Compound  Space group  System  Functional  Remark  Result  expt.
cubic Ni (nickel)  Fm-3m  +1.5% biaxial strain parallel to (111)  GGA-PBEsol  -  lattice parameter a 3.486 angstrom; theoretical density 9.210 g/cm3; mean nearest-neighbor separation 2.445 angstrom; shortest Ni–neighbor distance in the first coordination shell 2.445 angstrom; longest Ni bond length in the first coordination shell 2.484 angstrom; strain component in the direction normal to (111) -0.923 %  unstrained Ni (Fm-3m): density 8.9 g/cm³ (fibre); unstrained Ni (cubic, Fm-3m): a = 3.524 Å
hexagonal GaPb<sub>3</sub>  P6<sub>3</sub>/mmc  +3% biaxial strain parallel to (0001)  GGA-PBE  -  lattice parameter a 7.048 angstrom; lattice parameter c 5.630 angstrom; theoretical density 9.480 g/cm3; mean nearest-neighbor separation 3.451 angstrom; shortest Ga–neighbor distance in the first coordination shell 3.451 angstrom; longest Ga bond length in the first coordination shell 3.524 angstrom  -
rhombohedral La<sub>2</sub>FeScO<sub>6</sub>  R-3  -  GGA-PBE  doubtful: the run may have ended in a false, metastable or unconverged electronic or spin state  lattice parameter a 5.637 angstrom; lattice parameter c 13.41 angstrom; theoretical density 6.407 g/cm3; mean nearest-neighbor separation 2.055 angstrom; shortest La–neighbor distance in the first coordination shell 2.423 angstrom; longest La bond length in the first coordination shell 2.423 angstrom  -
chalcopyrite CuInSe2  I-42d  +0.75% uniaxial strain along [110]  GGA-PBE  -  lattice parameter a 5.895 angstrom; lattice parameter c 11.76 angstrom; theoretical density 5.466 g/cm3; mean nearest-neighbor separation 2.501 angstrom; shortest Se–neighbor distance in the first coordination shell 2.449 angstrom; longest Se bond length in the first coordination shell 2.662 angstrom  unstrained CuInSe2 (chalcopyrite, I-42d): a = 5.782, c = 11.564 Å, density 5.77 g/cm³